Computed values

Sc4NiCu3 (P4/mmm, #123) was studied in optB86b-vdW, where its density of states within about 0.2 eV of the Fermi energy equals 0.759 states/eV per atom. HfZr3Pd2 (P4mm, #99) (2 GPa) was studied in GGA-PBEsol, where its density of states within about 0.2 eV of the Fermi energy equals 0.666 states/eV per atom.